{"formula": "In₂AlSb₃", "sg": "P3m1", "xc": "SevenNet-l3i5+D3(BJ) (machine-learned potential)", "atomic volume [Å³/atom]": 33.0}